Experiment gives Mg (P63/mmc) a = 3.2, c = 5.2 Å.
Task: estimate the r2SCAN meta-GGA result for hexagonal close-packed Mg.
Answer: lattice constant a 3.161 Å and lattice constant c 5.185 Å

Experimentally, TiAl3 (I4/mmm) has a = 3.85, c = 8.59 Å (D0_22).
Task: estimate the BLYP result for D022 TiAl3.
Answer: lattice constant a 3.878 Å and lattice constant c 8.743 Å